Crystal; Case; Functional; Remark; E(0/-1) − EV, with EV of In₀.₅Ga₀.₅As [eV]
As dangling bond (backed by one As, one Ga and one In) with added F near the interface of Al2O3 on As-terminated In0.5Ga0.5As(001); distance from interface 1 0.9 Å, within In₀.₅Ga₀.₅As, upper (001) face ending in As and adjoining Al₂O₃; r²SCAN; "one site in one model; one charge is only metastable; a lower structure may be missing; the passivant doesn't stay bonded at the defect; the defect moves or rebonds away from this site; the same calculation in HSE06 missed its lab check"; -0.35